Q: What does DFT-r2SCAN give for ErCoGe in P63mc?
A: The rigidity modulus is 62 GPa and the modulus of elasticity is 152 GPa.

Q: What does DFT-r2SCAN give for Nb$_{2}$V$_{5}$Cu$_{3}$ in #38?
A: The average volume per atom is 13.9 A^3/atom.